At the DFT-r2SCAN level, the 57Fe Mössbauer spectrum of orthorhombic Pm₃FeO₆ [Cmc2₁] (remark: 4f moments left out) shows an isomer shift (IS) at the Fe site relative to α-Fe of 0.27 mm/s, a ΔE_Q(Fe) of -0.77 mm/s, a main component V_zz of the EFG tensor at Fe of -4.59 ×10²¹ V/m², a η of the EFG at Fe of 0.23 and a spin magnetic moment in the Fe atomic sphere of 3.63 μB.
According to DFT-r2SCAN, the 57Fe Mössbauer spectrum of SrFeAl9 [P63/mmc] has an isomer shift (IS) at the Fe site relative to α-Fe of 0.03 mm/s, a ΔE_Q(Fe) of -0.15 mm/s, a main component V_zz of the EFG tensor at Fe of -0.88 ×10²¹ V/m² and a η of the EFG at Fe of 0.00.
At the r2SCAN+rVV10 level, the 57Fe Mössbauer spectrum of monoclinic C₁₁H₁₁ClFeSi [Cc] shows an isomer shift (IS) at the Fe site relative to α-Fe of 0.39 mm/s, a ΔE_Q(Fe) of 1.62 mm/s, a main component V_zz of the EFG tensor at Fe of 9.72 ×10²¹ V/m² and a η of the EFG at Fe of 0.16.
According to DFT-r2SCAN, the 57Fe Mössbauer spectrum of tetragonal FeBeSi [I4mm] has an isomer shift (IS) at the Fe site relative to α-Fe of 0.10 mm/s, a ΔE_Q(Fe) of -1.40 mm/s, a main component V_zz of the EFG tensor at Fe of -8.42 ×10²¹ V/m² and a η of the EFG at Fe of 0.00.
At the DFT-r2SCAN level, the 57Fe Mössbauer spectrum of FeAm4OS6 [P63mc] shows an isomer shift (IS) at the Fe site relative to α-Fe of 0.62 mm/s, a ΔE_Q(Fe) of 0.17 mm/s, a main component V_zz of the EFG tensor at Fe of 1.03 ×10²¹ V/m², a η of the EFG at Fe of 0.00 and a spin magnetic moment in the Fe atomic sphere of 3.57 μB.
According to DFT-r2SCAN, the 57Fe Mössbauer spectrum of orthorhombic FeB₂ (iron diboride) [Pnma] has an isomer shift (IS) at the Fe site relative to α-Fe of 0.01 mm/s, a ΔE_Q(Fe) of -0.29 mm/s, a main component V_zz of the EFG tensor at Fe of -1.60 ×10²¹ V/m² and a η of the EFG at Fe of 0.81.
At the DFT-r2SCAN level, the 57Fe Mössbauer spectrum of cubic TiFeCoGa [F4̄3m] shows an isomer shift (IS) at the Fe site relative to α-Fe of 0.16 mm/s and a ΔE_Q(Fe) of 0.00 mm/s.
According to r2SCAN+rVV10, the 57Fe Mössbauer spectrum of monoclinic Tl₂SrFeCl₆ [P2₁/c] has an isomer shift (IS) at the Fe site relative to α-Fe of 1.06 mm/s, a ΔE_Q(Fe) of 3.21 mm/s, a main component V_zz of the EFG tensor at Fe of 19.3 ×10²¹ V/m², a η of the EFG at Fe of 0.05 and a spin magnetic moment in the Fe atomic sphere of 3.56 μB.
At the DFT-r2SCAN level, the 57Fe Mössbauer spectrum of monoclinic FeCoP₂ [P2₁/m] shows an isomer shift (IS) at the Fe site relative to α-Fe of 0.20 mm/s, a ΔE_Q(Fe) of -0.42 mm/s, a main component V_zz of the EFG tensor at Fe of -2.33 ×10²¹ V/m² and a η of the EFG at Fe of 0.78.
According to DFT-r2SCAN, the 57Fe Mössbauer spectrum of tetragonal ordered FeGe₀.₅Si₀.₅ [P4/mmm] has an isomer shift (IS) at the Fe site relative to α-Fe of 0.33 mm/s, a ΔE_Q(Fe) of 0.06 mm/s, a main component V_zz of the EFG tensor at Fe of 0.35 ×10²¹ V/m² and a η of the EFG at Fe of 0.00.
According to DFT-r2SCAN, the 57Fe Mössbauer spectrum of cubic TaMnFeGe [F4̄3m] has an isomer shift (IS) at the Fe site relative to α-Fe of 0.24 mm/s and a ΔE_Q(Fe) of 0.00 mm/s.
At the r2SCAN+rVV10 level, the 57Fe Mössbauer spectrum of C28H16Cu2FeN12 [P-1] shows an isomer shift (IS) at the Fe site relative to α-Fe of 0.26 mm/s, a ΔE_Q(Fe) of 0.57 mm/s, a main component V_zz of the EFG tensor at Fe of 3.06 ×10²¹ V/m² and a η of the EFG at Fe of 0.87.